Ti2Ni6B [Fm-3m] by DFT (PBEsol) => cell volume per atom 11.0 A^3/atom